DFT results

We ran r2SCAN+rVV10 on Ca9CdSiAs10 (#174) and found that its magnetic moment is 0.10 μ_B/atom.